LAK on r2SCAN geometries run on amorphous InGaZnO4 of low density (4.75 g/cm³), O atom (bonded to 1 In and 2 Ga; 3.82 Å from the defect) at interstitial H (charge -1; as H on metal; nearest metals In at 1.7 Å, Zn at 2.8 Å, Ga at 3.6 Å and Ga at 3.8 Å) (remark: such values missed their lab check; a learned potential made the glass; usually not the lowest form at this charge) finished: C_Q (e²qQ/h) of ¹⁷O = 3.58 MHz